First-principles data

Crystal  Space group  Case  Theory  Remark  Result
defect chalcopyrite ZnAl2Te4  -  -  r²SCAN and r²SCAN+rVV10  -  max. polar LO freq. 338 cm^-1
ordered Ge0.125Si0.875  P-43m  hole carriers  HSE06+SOC  -  maximum S²σ/τ at room temperature 14 ×10¹⁰ W/(m K² s); maximum S²σ/τ at 600 K 41 ×10¹⁰ W/(m K² s); maximum S²σ/τ at 900 K 73 ×10¹⁰ W/(m K² s)
K4PdP2S8  P-1  electron transport  r²SCAN+SOC  -  Seebeck coefficient S at T = 600 K and doping concentration 1e+18 cm⁻³ -696 uV/K; Seebeck coefficient S at T = 600 K and doping concentration 1e+19 cm⁻³ -498 uV/K; Seebeck coefficient S at T = 600 K and doping concentration 1e+20 cm⁻³ -299 uV/K; Seebeck coefficient S at T = 600 K and doping concentration 1e+21 cm⁻³ -94 uV/K
MgNiF6  R-3  at 600 kelvin  r²SCAN+U  -  cubic-to-harmonic force ratio in percent at classical thermal displacements 23; 4ph percentage of the scattering rate of heat-carrying modes 19; Wigner coherence term as a percentage of total κ_L 11
CdGaPS  R3m  -  r²SCAN  without LO-TO splitting  highest Γ-point phonon frequency 342 cm^-1
Ba2NdAlO5  P2_1  -  r²SCAN  signs depend on the cell's orientation  ionic Pockels coefficient r22 5.03 pm/V; ionic Pockels coefficient r61 -1.37 pm/V; ionic Pockels coefficient r12 -1.30 pm/V; ionic Pockels coefficient r43 -1.03 pm/V; ionic Pockels coefficient r32 -0.88 pm/V; ionic Pockels coefficient r52 -0.86 pm/V
C9H6O7Sr  P-1  hole carriers  r²SCAN+SOC  The holes are so heavy that they may hop rather than move in bands, which the calculation assumes  Seebeck coefficient S at T = 900 K and doping concentration 1e+18 cm⁻³ 767 uV/K; Seebeck coefficient S at T = 900 K and doping concentration 1e+19 cm⁻³ 568 uV/K; Seebeck coefficient S at T = 900 K and doping concentration 1e+20 cm⁻³ 370 uV/K; Seebeck coefficient S at T = 900 K and doping concentration 1e+21 cm⁻³ 167 uV/K
In3GaP4  P-43m  -  r²SCAN  -  specific heat capacity at room temperature 0.334 kJ/(kg K)